We ran HLE17 on ilmenite nickel titanium trioxide in R-3 (remark: doubtful) and found that its electron band mass is 2.95 m_e.

We ran r²SCAN on In₃Al₃P₄As₂ in P3m1 ((0001) biaxial strain, ε = +2%) and found that its electron band mass is 0.12 m_e.